DFT results

P(010) on a LaGaO3(100) substrate by r2SCAN+rVV10 => work of separation 0.460 J/m², shortest distance across 2.67 Å, interface dipole -0.135 eV
Fm-3m Pd(100) on F-43m ZnS(100), fit 2 by r2SCAN+rVV10 (remark: this method failed a lab check: work of separation) => work of separation 2.38 J/m²
Pm-3m CoGa(110) on I4mm Pb2ZrTiO6(110) [perovskite (100)] by r2SCAN+rVV10 (remark: this method failed a lab check: work of separation) => work of separation 1.26 J/m²
Rh(001)/Ca-ended CaSnO3(010) interface by r2SCAN+rVV10 (remark: this method failed a lab check: a work of adhesion's change between two substrates) => work of separation 1.29 J/m², work of adhesion (at most twice the metal's surface energy) 1.29 J/m², contact angle 126 degrees
In(001) on a LaZn5(0001) substrate, fit 3 by r2SCAN+rVV10 => work of separation 1.77 J/m², shortest distance across 2.84 Å, contact potential -0.624 eV
Ba3Nb2O8(0001) on a hexagonal MoTe2(0001) substrate by r2SCAN+rVV10 => work of separation 0.302 J/m², shortest distance across 3.74 Å, interface dipole -0.626 eV
BaZnF4(110) on an As2Te3(001) substrate by r2SCAN+rVV10 => work of separation 0.282 J/m², shortest distance across 3.08 Å, interface dipole 0.470 eV
NbAu2(10-10) on a MnO2(100) substrate by r2SCAN+rVV10 (remark: this method failed a lab check: work of separation) => work of separation 4.27 J/m²